Computed values

SiMe4 adsorbed on bare Si0.5Ge0.5(100), with buckled dimers (p(2×2)), molecular adsorption, coverage 0.82 nm⁻² / r2SCAN+rVV10 (remark: one random arrangement of the alloy) / smallest interatomic distance between non-bonded adsorbate H and surface Si atoms 2.74 Å / largest change in silicon-carbon bond length on adsorption 0.012 Å
CH₄ on a-SiO₂ with 2.1 OSiMe3 and 2.1 OH per nm², molecular adsorption, coverage 0.69 nm⁻² / r2SCAN+rVV10 (remark: one small patch, and a learned potential made the glass; the surface is metastable, as it has a lower form) / smallest interatomic distance between non-bonded adsorbate H and surface Si atoms 3.13 Å / largest change in carbon-hydrogen bond length on adsorption 0.002 Å
EtSH adsorbed on Si(110), with one H on each top Si atom, molecular adsorption, coverage 0.80 nm⁻² / r2SCAN+rVV10 / smallest interatomic distance between non-bonded adsorbate H and surface Si atoms 2.99 Å